Simulation summary

Compound	Space group	Case	Method	Remark	Result	lab value
Ni2InO4	Fd-3m, No. 227	-	r²SCAN	-	formation energy -1.33 eV/atom	-
SnV2O7	P21	-	r²SCAN	-	theoretical least direct gap 3.44 eV	-
HfZrMnFeSi2	Pmc21	-	r²SCAN	-	volume 15.5 Å³/atom	-
TaMo2C3	P63/mmc, No. 194	-	a learned potential, quasi-harmonic to first order, on a structure that the potential relaxed and DFT didn't	-	mean linear thermal expansion at 300 K by a learned potential 4.7 10⁻⁶/K; mean linear thermal expansion from 300 to 1000 K by a learned potential 5.8 10⁻⁶/K; mean Grüneisen parameter at 300 K by a learned potential 1.72; thermal pressure coefficient at 300 K by a learned potential 4.83 MPa/K; thermal expansion along a at 300 K by a learned potential 4.4 10⁻⁶/K; thermal expansion along b at 300 K by a learned potential 4.4 10⁻⁶/K	-
YBi3O6	P-1, No. 2	-	r2SCAN+U	-	formation energy -1.97 eV/atom	-
MnCo2Ga3	P-3m1, No. 164	-	r²SCAN	-	shear modulus 51.1 GPa; Young's modulus 138 GPa	-
Ca39RuO40	P4/m, No. 83	-	r²SCAN	-	density 3.51 g/cm³; energy above competing phases 20 meV/atom; cohesive energy 5.66 eV/atom	-
Ca3Mg5F16 (110) surface	C2/c, No. 15	-	r2SCAN+rVV10	-	surface energy 0.98 J/m2	-
Th2Pd6B	Fm-3m, No. 225	-	r²SCAN	-	formation energy -0.70 eV/atom	-
PbInCl3	Pnma	-	r2SCAN+rVV10	-	shear modulus 8 GPa; Young's modulus 21 GPa	-
SiS2	Pna21, No. 33	-	r2SCAN+rVV10	-	density 2.38 g/cm³; cohesive energy 4.38 eV/atom	SiS2 (Ibam): cohesive energy 4.21 eV per atom (heats of formation); SiS2 (orthorhombic, Ibam): density 2.04 g/cm³
Ac2Si2S7	P-1, No. 2	-	HSE06	-	volume 24.2 Å³/atom	-
Ta3VSb12O32	P1, No. 1	-	r²SCAN	-	formation energy -1.88 eV/atom	-
Y6Pt7Cu (41-50) surface	R-3, No. 148	-	r²SCAN	-	surface energy 1.28 J/m2	-
Hf3AlSi2	Cmcm, No. 63	-	r²SCAN	-	bulk modulus 146 GPa	-
3R-NbS2	R3m	-	r2SCAN+rVV10	-	net magnetic moment 0.00 μB/atom	-
Li21Pd16H21	Pmmm	-	r²SCAN	-	density 5.01 g/cm³; energy above competing phases 39 meV/atom; cohesive energy 2.94 eV/atom; states at Fermi level 0.14 per eV per atom	-
ordered In1.5Ga0.5O3 (011) surface	Pna21, No. 33	-	r²SCAN	may be polar	surface energy 1.22 J/m2	-
Li6Cd2ZnSi3Se12 (116) surface	I-4, No. 82	-	HSE06, as a correction to r2SCAN+rVV10	about 0.4 eV less on a face of like energy	ionisation energy by HSE06 7.12 eV; electron affinity by HSE06 3.52 eV	-
MnAuS2 (10-10) surface	P63/mmc, No. 194	-	r²SCAN	-	work function 5.55 eV	-
Ti3N4	Pm-3m	(110) surface	r2SCAN+rVV10	-	surface energy 1.48 J/m2	-
Ti2Co2SnTe	I-42d, No. 122	-	r²SCAN	-	electronic permittivity by r2SCAN 19.12	-
Ag2MgSn3Se4S4 (001) surface	C2/m, No. 12	-	r²SCAN	-	surface energy 0.40 J/m2	-
SrCa2SiO5	I4/mcm, No. 140	-	PBEsol	-	net magnetic moment 0.00 μB/atom	-
Mg10Ni5Sc4O21	C2/m, No. 12	-	r2SCAN, without spin-orbit coupling, over all directions	or more	mean electron effective mass 50.00 m_e	-
ZrSiSe	P4/nmm, No. 129	-	r²SCAN	-	density 5.86 g/cm³; energy above competing phases -87 meV/atom; cohesive energy 5.50 eV/atom; states at Fermi level 0.09 per eV per atom	density 5.98 g/cm³ (tetragonal, X-ray density)
NaCa14Ru(O2)16	I4/mmm, No. 139	-	r²SCAN	-	net magnetic moment 0.10 μB/atom	-
Na2NbSbO6	R-3	-	r²SCAN	-	formation energy -2.25 eV/atom	-
rock-salt NiO	-	neutral Ni vacancy, at the Ni-rich extreme	r2SCAN+U	-	formation energy 3.74 eV	-
ordered Mg0.75Cd0.25Te	P-43m, No. 215	Te-site Sb	the study of a defect (r2SCAN+rVV10, against HSE06's band edges)	-	defect's formation energy in mid-gap, under the growth that favours it 1.12 eV	-
MgIn4Te4	R-3m, No. 166	-	r2SCAN+rVV10	-	formation energy -0.44 eV/atom	-
Cu24Al7Sb	Pm-3m, No. 221	dilute limit of Sb doping	r²SCAN	-	heat of solution of the dopant 0.90 eV; heat of solution of the dopant at saturation 0.90 eV; change of volume by one atom of the dopant 8.8 Å³; binding energy of the dopant with a vacancy 0.35 eV	-